Crystal; Space group; Functional; Remark; Enthalpy of formation [eV per atom]; expt.
ZrNa₂Li₂S₃Se; P1; SCAN; doubtful: it includes the strain energy of another functional's geometry; -1.43; -
PbCl₂; Fm3̄m; RPA@r²SCAN; doubtful: it includes the strain energy of another functional's geometry; -1.33; PbCl2 (C23, Pnma): formation enthalpy -359.4 kJ/mol (298.15 K)
Cs2ZrSe3; Cmcm; SCAN; doubtful: it includes the strain energy of another functional's geometry; -1.61; -
Ge₄SnS₃Se₂; Imm2; DFT (PBEsol); -; -0.29; -
AgLuSSe; R3̄m; DFT-LDA; -; -1.21; -
ScYAs₂; R3̄m; SCAN+rVV10; -; -1.65; -
Li₂SiSe₂S; Cc; DFT (PBEsol); -; -0.94; -
AlGeTe; R3̄m; r²SCAN+D3(BJ); -; -0.32; -